r2SCAN molecular dynamics run on GaAs(100)-(2×2), ending in As-S pairs, recoil ejection of As from the surface, kick along the outward normal to the As atom, which has 2 As-Ga and 1 As-S bonds to the surface and is outermost, 1.28 nm² cell at 0 K, one trajectory after a recoil of 6.679 eV finished: potential energy change at 286.47 fs = 5.43 eV
r2SCAN molecular dynamics run on rearranged form of amorphous SiO2 with F, one impact of a neutral 25 eV Xe atom, incident along the normal, aimed at a point 0.1 Å from the highest Si atom, on a line that passes 0.89 Å from F 0.8 Å above the top and 0.10 Å from Si 0.4 Å below the top, slab at 0 K, depths below the host's highest atom, negative above it (remark: the total energy wasn't well conserved; one trajectory, not a mean; a learned potential made the glass) finished: potential energy change at 1.3 fs = -0.02 eV, potential energy change at 11.6 fs = 0.06 eV, potential energy change at 22.4 fs = 0.86 eV, potential energy change at 33.6 fs = 3.47 eV, potential energy change at 46.3 fs = 4.48 eV, potential energy change at 62.8 fs = 10.79 eV